formula  symmetry  case  functional  remark  result
reaction Al(Me-amd)Cl* → AlCl* + Me-amd* on Al-terminated Ni2Al3(10-11)  -  Me-amd: N,N'-dimethylacetamidinate  harmonic transition-state theory on optB88-vdW//rev-vdW-DF2  the same calculation in rev-vdW-DF2 missed its lab check on barriers  log10 of the forward rate constant in s⁻¹ (200 °C) 4.9; log10 of the forward rate constant in s⁻¹ (300 °C) 6.5; log10 of the forward rate constant in s⁻¹ (400 °C) 7.6; log10 of the backward rate constant in s⁻¹ (300 °C, per site at unit coverages) 6.2
HfZrO4  Pc  Mg on Hf's site next to W on Hf's site, an ordered alloy, in its lowest form at each charge  DFT-HSE06  the supercell may bias an open shell's anisotropy; not checked against measurements  transition level above the valence band top at a hydrostatic volume change of -1.5% (-1/-2) 3.931 eV; transition level above the valence band top at a hydrostatic volume change of +1.5% (-1/-2) 3.833 eV; transition level above the valence band top at -2% biaxial strain in the (001) plane (-1/-2) 3.957 eV; transition level above the valence band top at -1% strain under uniaxial stress along [100] (-1/-2) 3.855 eV; transition level above the valence band top at +1% strain under uniaxial stress along [100] (-1/-2) 3.899 eV
In-Ga-Zn oxide (amorphous, 1:4:1 metal atomic ratio)  -  O atom (of a hydroxyl; neighbours Ga at 1.89 Å (which has 4 O), In at 2.35 Å (6 O), Zn at 2.38 Å (5 O); H at 0.970 Å; 0.97 Å from the defect) at interstitial H (charge +1; as a hydroxyl; nearest metals Ga at 2.4 Å, In at 2.7 Å, Ga at 3.0 Å, Zn at 3.1 Å and Ga at 3.4 Å), 1 eV broadening, energy scale calibrated to ZnO's measured peak  r2SCAN with half a core hole  such values missed their lab check; a learned potential made the glass  onset of the O K-edge absorption (where the cross-section reaches 0.25 Mb) 534.00 eV; centroid of the O K-edge absorption (over 528 to 548 eV) 540.20 eV; peak energy of the O K-edge absorption (1st of 3 peaks) 537.3 eV; peak energy of the O K-edge absorption (2nd of 3 peaks) 539.9 eV; peak energy of the O K-edge absorption (3rd of 3 peaks) 547.4 eV
CO on the clean SrO-terminated tetragonal SrTiO₃(001) surface  -  coverage 0.83 per nm², intact  ωB97M-V//r2SCAN+rVV10  the real surface's reconstruction is left out; a bond of the surface opens  adsorption energy (negative if bound) -0.90 eV
a-In-Ga-O (cation ratio In:Ga = 1:1)  -  In atom (neighbours O at 2.08, 2.13, 2.18, 2.26 and 2.30 Å; H at 1.84 Å; nearest metal Ga at 3.09 Å; 1.84 Å from the defect) at an O vacancy holding one H (charge -1; as H on metal; the missing O was bonded to 1 In and 2 Ga; nearest metals Ga at 1.6 Å, Ga at 1.6 Å, In at 2.3 Å, In at 3.4 Å and Ga at 3.6 Å)  HSE06 on r2SCAN geometries  such values missed their lab check, which had only other elements; a learned potential made the glass; metals trap two of the electrons, and in HSE06 such forms are almost never as stable as charge +1  quadrupole coupling C_Q of ¹¹⁵In -114 MHz; field-gradient asymmetry η 0.43
single Mn adatom on the Nb(100) surface  -  -  RPBE  the same calculation in r2SCAN+rVV10 missed its lab check on metal adatoms; functionals disagree on its spin  adsorption energy from the free atom (negative if bound) -3.196 eV
alpha-Al2O3  R-3c  C on O's site, net spin 1 μB at charge +5 and 0 μB at charge +4, in a metastable form at charge +4  DFT-HSE06  it has rearranged away from the named sites; one charge is never the lowest (negative U); the same atoms are lower as another defect; an unsure charge correction  transition level above valence band (+5/+4) 0.63 eV; transition level below conduction band (+5/+4) 7.48 eV
HfO₂  Pca2₁, orthorhombic  tungsten-for-hafnium substitution, charge 0, spin 1, about C1 symmetry, nucleus: W with 7 O at 2.04 to 2.25 Å, part of the defect and with the most spin  r2SCAN on HSE06 geometries  transition-metal guests' couplings missed their lab check; the electron may be partly the host's own; the orbital term is left out, and may be large; the isotropic part lacks core polarization; in a test radical the isotropic part was over 25% off the all-electron value  axial ¹⁸³W hyperfine coupling b (A∥ = a + 2b) 7.75 MHz
bixbyite In₂O₃  Ia3̄, cubic  vacancy–nitrogen complex (V_O–N_O), net spin 1 μB at charge +2 and 0 μB at charge +1, in a metastable form at charge +2  DFT-HSE06  one charge is never the lowest (negative U); the host also self-traps holes; such barriers missed their lab check, and real ones can be far lower  classical capture barrier from the configuration-coordinate curves (hole capture at charge +1) 0.00 eV; Marcus capture barrier (hole capture at charge +1) 0.00 eV
Re  P6₃/mmc, hexagonal  bismuth diffusing by the vacancy mechanism, on Re's site, paired with a vacancy of Re  DFT-r2SCAN  -  Bader charge of Bi (at the transition state) 0.14 e; magnetic moment of Bi (at the transition state) 0 μB; relaxation volume (at the transition state) 4.7 Å³; shortest Bi-Re distance (at the transition state) 2.78 Å
Al substituting for Si near the interface of nitrided SiO₂ with 4H-SiC(112̄0)  -  2.1 Å into the 4H-SiC from interface 1  DFT-r2SCAN  one site in one model; the same calculation in HSE06 missed its lab check  transition level above valence band of 4H-SiC (0/-1) 0.08 eV
Nb₂N  P3̄1m, trigonal  cadmium-for-nitrogen substitution, the lowest of the inequivalent sites  DFT-r2SCAN  -  Bader charge of Cd -1.08 e; magnetic moment of Cd 0 μB; relaxation volume 23.4 Å³; shortest Cd-Nb distance 2.54 Å; shortest Cd-N distance 3.17 Å